Simulation summary

According to G0W0@ωB97X-D3(BJ)//ωB97X-D3(BJ), gaseous NH2Br (name: bromoamine) (remark: not checked against measurements) has an electron binding energy of occupied level 6, numbered downward from the highest with degenerate levels taken together of 23.8 eV and an electron binding energy of occupied level 7, numbered downward from the highest with degenerate levels taken together of 28.6 eV.